Within PET-OMat-S (machine-learned potential), NbFe2Co8 (No. 12) is found to have a bulk modulus of 175 GPa.
MgCoIrSn (No. 216) (on the lattice of MgRuIrSn) was studied in GGA-PBEsol, where its bulk modulus equals 136 GPa.
NbIr2Al3 (No. 123) (on the lattice of NbNi2Al3) was studied in r²SCAN, where its bulk modulus equals 293 GPa.
Within GGA-PBEsol, W3Nb3Pt2 (No. 25) is found to have a bulk modulus of 268 GPa.
MgScSn6 (No. 123) was studied in r²SCAN, where its bulk modulus equals 59 GPa.
Ca2PbBr6 (No. 162) was studied in vdW-DF3-opt2, where its bulk modulus equals 16 GPa.
Within MACE-MPA-0 (machine-learned potential), TaIr3 (No. 166) is found to have a bulk modulus of 383 GPa.
Within r²SCAN, Ir7Hg (Fm-3m) is found to have a bulk modulus of 325 GPa.
WRu6Al5 (No. 65) was studied in r²SCAN, where its bulk modulus equals 241 GPa.
ordered Mg0.5Cd0.5PbO2 (No. 25) was studied in rev-vdW-DF2, where its bulk modulus equals 28 GPa.
MgPtAu6 (I4/mmm) was studied in MACE-MPA-0 (machine-learned potential), where its bulk modulus equals 130 GPa.
Pt2In3 (P-3m1) was studied in r²SCAN, where its bulk modulus equals 128 GPa.
TiPtPb (No. 216) was studied in r²SCAN, where its bulk modulus equals 136 GPa.
Within r²SCAN, WRuCoAl (No. 47) is found to have a bulk modulus of 245 GPa.
Within MACE-MPA-0 (machine-learned potential), Na3RhO4 (No. 139) is found to have a bulk modulus of 56 GPa.
Zn3STe2 (No. 44) was studied in Stillinger-Weber (force field), where its bulk modulus equals 84 GPa.